First-principles data

BLYP predicts that corundum-type In₂O₃ [R3̄c] (+4.5% shear strain between [1-100] and [11-20]) has a strain-induced change in total energy of 4.800 meV/atom and a shear stress component of 2.560 GPa.
PBEsol gives Sr₂CaCl₆ [C2/m] a minimum optical phonon frequency ω_min at the Γ point (imaginary modes negative) of 46.57 cm⁻¹, a lowest photon energy hν with α ≥ 10 μm⁻¹ of 5.752 eV, a R(589 nm) of 9.234 %, an optical constant n at 589 nm of 1.873, an optical extinction coefficient at a wavelength of 589 nm of 0.000 and an optical constant n at 193 nm of 2.519.
PBEsol predicts that MnSe [Cmcm] (remark: not the ground state; doubtful: it relaxed to a cell whose proportions differ from the given one's by over 8%) has a DOS near EF (about ±0.4 eV) of 0.769 states/eV per atom, a spin polarization near the Fermi level of -9.33 % and a highest spin magnetic moment among all atomic sites of 3.622 μB.
rev-vdW-DF2 predicts that AgCrP2S6 [P2/c] (+2.4% uniaxial strain along [001], other dimensions held) (remark: not the ground state) has an average electron effective mass of 1.50 m_0.